DFT results

single adatom of Pb on a one-layer-thick MoTe2 sheet
functional: r2SCAN+rVV10
shortest interatomic distance to Te at the equilibrium adsorption site (lowest in energy): 2.92 Å
adsorption height at the most stable site, measured from the clean surface's topmost atom: 2.84 Å
Bader charge at the lowest-energy site: 0.16 e
absolute Hirshfeld spin moment of the adatom at its most stable site: 1.39 μB